Simulation summary

Calculations on a neutral zirconium vacancy defect (site 2 of 2) in HfZr2TaSe8 (P2/m, No. 10) (24-atom simulation cell, with respect to the elemental phases) with PET-MAD-S 1.6 (machine-learned potential) (remark: doubtful: it includes the strain energy of another functional's geometry) yield a formation enthalpy of 6.94 eV.

Calculations on Ta3Mo (C2/m, No. 12) with r²SCAN yield an a-axis length of 9.832 Å, a lattice parameter b of 4.573 Å, a unit-cell edge length c of 6.579 Å, a density of 15.27 g/cm^3, a mean nearest-neighbor separation of 2.763 Å and a β (conventional cell) of 110.1 degrees.